DFT results

alpha-quartz silicon(IV) oxide, V_{O}–Hf_{Si} center, charge +1, spin 1/2, about C1 symmetry, nucleus: O with 2 Si at 1.58 to 1.64 Å, 1.58 Å from the atom with the most spin / DD-PBE0 on HSE06 geometries (remark: this charge is never the stable one) / isotropic ¹⁷O hyperfine coupling a -36.9 MHz / axial ¹⁷O hyperfine coupling b (A∥ = a + 2b) -11.8 MHz / quadrupole coupling eQVzz/h of ¹⁷O -5.41 MHz / net spin on the atom (in its Voronoi cell) 0.070 electrons